- process TiH4(g) + e⁻ → TiH3(g) + H⁺(g) + 2e⁻: ωB97M-V//ωB97X-D3(BJ) (remark: not checked against measurements) thermodynamic threshold (T = 0 K) 15.71 eV
- *CHCHCHCH + *O → *CHCHCHC + *OH on Mo(110): harmonic transition-state theory on rev-vdW-DF2 (remark: this method missed its lab check on barriers) log10 of the forward reaction rate per site in s⁻¹ at unit coverages and 200 °C 0.5, log10 of the forward reaction rate per site in s⁻¹ at unit coverages and 300 °C 2.7, log10 of the forward reaction rate per site in s⁻¹ at unit coverages and 400 °C 4.3, log10 of the site-normalized backward rate constant in s⁻¹ at unit coverages, 300 °C 9.5